Calculated properties

## (101)-oriented α-cristobalite SiO2 with a single-silanol surface concentration of 4.9 × 10¹⁴ cm⁻², surface O atom (bonded to Si; accepting an H bond from N, accepting an H bond from O; 0.4 Å below the adsorbate-free surface's top heavy atom) beside reacted Sn(iPr)(NMe2)3 (turned into C9H27N3Sn (with H2 from the slab, on O)), adsorbate coverage of 0.61 per nm²
r2SCAN on r2SCAN+rVV10 geometries results
remark: other products may be lower
Bader charge of O (ground state): -1.54 e
Bader charge of O (with the core hole, counting its charge): -0.86 e

## am-HfO2 with a surface OH concentration of 6.7 per nm², surface O atom (bonded to 4 Hf; 3.2 Å below the surface's top heavy atom; one of 2 alike)
r2SCAN on r2SCAN+rVV10 geometries results
remark: one small patch, and a learned potential made the glass
Bader charge of O (ground state): -1.30 e
Bader charge of O (with the core hole, counting its charge): -0.79 e
range of the initial-state O 1s shifts over the like atoms (highest less lowest): 0.18 eV

## α-Al2O3, H in an interstitial position neighboring Al-site Hf, in the q = 0 charge state
r²SCAN results
Bader charge of O (mean over 3 atoms 3.1 Å from the defect's centre): -1.68 e
Bader charge of Al (one atom 3.7 Å from the defect's centre): 2.51 e